Simulation summary

Bi2MoO6 in Pca21
functional: r2SCANh
ΔE_f: -1.70 eV per atom

hexagonal TaB4 in P6_3/mmc
functional: r2SCAN
ΔE_f: -0.25 eV per atom